Simulation summary

formula	space group	system	theory	remark	result
α-cristobalite SiO<sub>2</sub> (101) with 4.9 Q3 silanols per nm²	-	one impact of a neutral 50 eV Ar atom, 0° incidence, line of flight 0.60 Å from H located 0.1 Å above the top and 1.31 Å from O located 0.3 Å under the top, surface temperature 0 K, at the frame of greatest force on the projectile	r2SCAN molecular dynamics	one trajectory, not a mean	force on the projectile 25.8 eV/Å; distance from the projectile to the nearest Si atom 1.70 Å
non-crystalline Ga-Zn oxide of metal composition Ga:Zn = 1:2	-	O atom (bonded to 1 Ga and 3 Zn; 2.98 Å from the defect) at an O vacancy holding one H (charge -1; as H on metal; the missing O was bonded to 1 Ga and 3 Zn; nearest metals Zn at 1.7 Å, Ga at 1.9 Å, Zn at 1.9 Å, Zn at 2.0 Å and Zn at 3.5 Å)	HSE06 on r2SCAN geometries	such values missed their lab check; a learned potential made the glass; it may ionize in a larger cell; metals trap two of the electrons, and in HSE06 such forms are almost never as stable as charge +1	quadrupole coupling C_Q of ¹⁷O -3.23 MHz
non-crystalline In–Ga–Zn oxide with [In]:[Ga]:[Zn] = 2:1:3	-	O atom (bonded to 2 In, 1 Ga and 1 Zn; to 2 In, 1 Ga and 2 Zn without the defect; 2.90 Å from the defect) at an O vacancy (charge 0; the missing O was bonded to 3 In and 1 Zn; nearest metals Zn at 1.9 Å, In at 1.9 Å, In at 2.1 Å, In at 2.3 Å and Ga at 3.3 Å)	DFT (r2SCAN)	not checked against measurements; a learned potential made the glass; with the core hole its sign may differ	initial-state O 1s binding-energy shift (relative to its element's mean in the defect-free film) 0.27 eV; initial-state O 1s binding-energy shift (relative to the same atom without the defect) 0.14 eV
an extra Re atom in amorphous Ti42Si8N50	-	relaxed from the largest voids, mean over sites	DFT (r2SCAN)	not checked against measurements; a learned potential made the glass; the glass settled further at some sites	solution energy (against bulk Re) 0.99 eV
reactant-side complex (gas-phase ligand exchange, MoBr<sub>4</sub> + SiH<sub>2</sub>I<sub>2</sub> → MoBr<sub>3</sub>I + SiH<sub>2</sub>BrI)	-	triplet spin state	ωB97X-D3(BJ)	-	Mo-Br distance (bond that the reaction breaks) 2.39 Å; Mo-Br Mayer bond order (bond that the reaction breaks) 1.07; Si-I distance (bond that the reaction breaks) 2.45 Å; Si-I Mayer bond order (bond that the reaction breaks) 1.02; Mo-I distance (bond that the reaction forms) 2.88 Å; Mo-I Mayer bond order (bond that the reaction forms) 0.49
baddeleyite-type hafnium oxide	-	S<sub>O</sub>–V<sub>O</sub> complex, lowest-energy structure taken separately for each charge	DFT (r2SCAN)	not checked against measurements	lowest principal value of the elastic dipole (positive if it expands the crystal) (charge +2, Fermi level at the valence band top) 6.2 eV; middle principal value of the elastic dipole (positive if it expands the crystal) (charge +2, Fermi level at the valence band top) 12.5 eV; highest principal value of the elastic dipole (positive if it expands the crystal) (charge +2, Fermi level at the valence band top) 16.5 eV
clean (10-10) facet of AlN	-	ordered monolayer of the thiol C11H24OS (R-SH → RS* + H*, R = 11-hydroxyundecyl, H* on a surface anion), grafting density 4.32 molecules/nm², 2 per simulation cell	r2SCAN+rVV10 on rev-vdW-DF2 geometries	not checked against measurements	reaction energy per molecule (from the uncoated surface and the gas, negative if favourable) -4.10 eV
amorphous Al2O3 on amorphous In3GaZn2O8	-	O vacancy (charge +2; 2.1 Å into the amorphous Al2O3 from the interface; nearest its centre are Al at 2.2 Å, O at 2.4 Å and O at 2.5 Å) in a stack	PBEsol on HSE06 geometries	atoms' shifts narrowly missed their lab check; one small model of the interface; includes a wider rearrangement of the stack; atoms move off their sites	initial-state O 1s binding-energy shift caused by the defect (one atom 3.2 Å from the defect's centre) -0.03 eV; initial-state O 1s binding-energy shift caused by the defect (one atom 3.3 Å from the defect's centre, the lower in value of 2 sorts there) 0.11 eV; initial-state O 1s binding-energy shift caused by the defect (one atom 3.3 Å from the defect's centre, the higher in value of 2 sorts there) 0.19 eV; initial-state Al 2p binding-energy shift caused by the defect (one atom 3.4 Å from the defect's centre) 0.05 eV; initial-state Ga 2p binding-energy shift caused by the defect (one atom 3.4 Å from the defect's centre) -0.04 eV
wurtzite gallium nitride	-	Be<sub>Ga</sub>–Mg<sub>Ga</sub> complex, charge -1, spin 1/2, about C1 symmetry, nucleus: Ga with 4 N at 1.94 to 1.96 Å, 3.44 Å from the atom with the most spin	hybrid DFT (HSE06)	-	net spin on the atom (in its Voronoi cell) -0.002 electrons; net s spin on the atom (in its PAW sphere) -0.001 electrons; net p spin on the atom (in its PAW sphere) -0.002 electrons; net d spin on the atom (in its PAW sphere) 0.001 electrons
F-43m AlSb host with silicon incorporated at 3.12% of the aluminum lattice positions (5.4×10²⁰ cm⁻³)	-	ordered neutral dopants, r2SCAN+rVV10 lattice parameters of the pristine host, spin-orbit coupling neglected	HSE06 on r2SCAN geometries	not checked against measurements	energy of the conduction valley at L relative to the band edge (undoped host) 0.191 eV; energy of the conduction valley at Γ relative to the band edge (undoped host) 0.527 eV
bare (110) face of GaAs	-	Cl atom (bonded to Zr; one of 2 alike) of intact adsorbed ZrCl4, 0.74 nm⁻² coverage	r2SCAN+rVV10	-	bond length Cl-Zr 2.33 Å; height above the adsorbate-free surface's top heavy atom 3.6 Å
elementary step NH<sub>3</sub>* → NH<sub>2</sub>* + H* on the Ru(10-15) surface precovered by 2.4 Me-amd nm⁻²	-	1.69 nm² cell, Me-amd: N,N'-dimethylacetamidinate	harmonic transition-state theory on rev-vdW-DF2	this method missed its lab check on clean surfaces' barriers; any barrier to entering the layer is left out	log10 of the reaction probability per collision from the gas (300 °C, if the layer doesn't block it) -3.4
reaction RhCp(CO)2* → Rh(CO)2* + (Cp)* on Rh(211) precovered with 7.9 NH per nm²	-	1.78 nm² surface supercell	optB88-vdW//rev-vdW-DF2	the same calculation in rev-vdW-DF2 missed its lab check on clean surfaces' barriers	energy of the transition state relative to the gas-phase reactant -1.94 eV
the reaction IrH(PF3)4* → IrH(PF3)3* + PF3* on Si-terminated IrSi(011) (axes b < a < c)	-	-	harmonic transition-state theory on optB88-vdW//rev-vdW-DF2	the same calculation in rev-vdW-DF2 missed its lab check on barriers	log10 of the forward rate constant in s⁻¹ (200 °C) 9.5; log10 of the forward rate constant in s⁻¹ (300 °C) 10.1; log10 of the forward rate constant in s⁻¹ (400 °C) 10.5; log10 of the backward rate constant in s⁻¹ (300 °C, per site at unit coverages) -5.4; log10 of the reaction probability per collision from the gas (300 °C) -0.1
the (31-44) twin boundary in hcp Ti	-	-	r2SCAN + Landauer transport	this method missed its lab check; its magnetic state is unsure	specific resistance 2.51 fΩ m²; mean electron reflection probability 61.0 %; Landauer conductance per area 0.2431 ×10¹⁵ S/m²
the aqueous cleavage of the Ga-N bond of GaCl2(H2O)-NHGa(OH)2(H2O) (a cluster model of GaN) by HF2⁻	-	3 further explicit waters, etchant at 1 mol/L, a path on which the metal first binds the new group	r2SCAN-D4/SMD//B3LYP-D4	this method missed its lab check; includes the metal's uptake of water; the metal may hold too few waters; forms with a further bridge, which can be much lower, were left out	Gibbs energy of the reactant complex relative to the separated reactants (25 °C) -14.8 kJ/mol; Gibbs energy of the first transition state relative to the separated reactants (Ga-F forms, 25 °C) 7.4 kJ/mol; Gibbs energy of the first intermediate relative to the separated reactants (with the bond whole and a new group other than water on the metal, 25 °C) -20.5 kJ/mol; Gibbs energy of the second transition state relative to the separated reactants (Ga-F forms and 2 H transfers, 25 °C) -5.8 kJ/mol; Gibbs energy of the second intermediate relative to the separated reactants (with the bond whole and a new group other than water on the metal, 25 °C) -30.9 kJ/mol; Gibbs energy of the third transition state relative to the separated reactants (Ga-N breaks, 25 °C) 25.1 kJ/mol
short-circuited W(110)/Pca2_1-HfO<sub>2</sub>(001)/W(110) heterostructure	-	10-cation-plane slab, tungsten in the bcc structure strained in plane to fit the ferroelectric, abrupt interfaces, no domain walls, polarization taken relative to the cubic CaF2-type phase	r2SCAN+rVV10	the same calculation in HSE06 missed its lab check	electron barrier (interface that the polarization points away from) 1.87 eV; electron barrier (interface that the polarization points toward) 2.36 eV; hole barrier (interface that the polarization points away from) 3.10 eV; hole barrier (interface that the polarization points toward) 2.62 eV
MgO (magnesium oxide)	Fm-3m, cubic	Na<sub>Mg</sub>–Na<sub>Mg</sub> complex, charge -1, spin 1/2, about C2v symmetry, nucleus: Mg with 6 O at 2.07 to 2.19 Å, 2.19 Å from the atom with the most spin, mean of 2 alike	r2SCAN on HSE06 geometries	HSE06, which gave the structure, may spread the hole too far; the isotropic part lacks core polarization	isotropic ²⁵Mg hyperfine coupling a 1.72 MHz; axial ²⁵Mg hyperfine coupling b (A∥ = a + 2b) -0.14 MHz
GaP (gallium phosphide)	F-43m, cubic	Li in an interstitial site at the Ga core of the perfect 60° dislocation, Burgers vector 1/2⟨110⟩, line along ⟨110⟩, glide plane (111), core structure: glide set, with a 5/7 ring and a single period, one defect per 15.4 Å of line	DFT (r2SCAN)	not checked against measurements; includes the potential of a charged line, which depends on the cell	transition level above the bulk valence band (+1/0, at the core) 0.72 eV; transition level above the bulk valence band (0/-1, at the core) 0.80 eV
amorphous In-Ga oxide (In:Ga = 1:2)	-	O atom (bonded to 1 In and 2 Ga; 2.83 Å from the defect) at an O vacancy (charge +2; the missing O was bonded to 2 In and 1 Ga; nearest metals Ga at 2.2 Å, In at 2.5 Å, Ga at 2.5 Å, In at 2.9 Å and In at 3.5 Å)	DFT (r2SCAN)	not checked against measurements; a learned potential made the glass; without the cell's charged background, about 0.2 eV higher per unit of positive charge; with the core hole its sign may differ	initial-state O 1s binding-energy shift (relative to its element's mean in the defect-free film) -0.11 eV; initial-state O 1s binding-energy shift (relative to the same atom without the defect) 0.07 eV
bixbyite In2O3	Ia-3	As on O's site, charge +3, As relaxed off the site, like an interstitial beside a vacancy	DFT (r2SCAN)	-	on-site force constant of As (softest direction) 13.9 eV/Å²; on-site force constant of As (intermediate direction) 19.4 eV/Å²; on-site force constant of As (stiffest direction) 22.6 eV/Å²
otherwise H-terminated Si(110)	-	band of the antisymmetric C-H stretch of CH3 bonded to Si (2 modes per cell) at the reacting site after the step SiH3CH3(g) → SiH3* + CH3* (at two bonded surface atoms (bare Si and bare Si)), 1.3 nm² supercell	rev-vdW-DF2	the product may have lower forms	mean length of the stretching bonds 1.102 Å
bare (100) face of TiN	-	Si atom (in C4H12NSi; bonded to 2 H and N, and to N of the surface) of the adsorbed product of the step SiH2(NEt2)2 → SiH2(NEt2)* + NEt2*, 0.86 nm⁻² coverage	PBEsol ΔSCF on r2SCAN+rVV10 geometries	its lab check passed, but had no case like this; the program warned about the relaxation's electronic state; the product may have lower forms; the hole is probably overscreened in this small cell	core-level Si 2p3/2 binding energy (from the Fermi level, calibrated to one measured line) 101.84 eV
wurtzite zinc oxide	P6<sub>3</sub>mc, hexagonal	N<sub>O</sub>–H<sub>i</sub> complex, overall spin moment 1 μB when the defect charge is +1, 0 μB when it is 0, metastable arrangement when it is +1	hybrid DFT (HSE06)	from an extrapolated curve; such barriers missed their lab check, and real ones can be far lower	Marcus capture barrier (electron capture at charge +1) 0.74 eV; classical capture barrier from the configuration-coordinate curves (hole capture at charge 0) 0.09 eV; Marcus capture barrier (hole capture at charge 0) 0.11 eV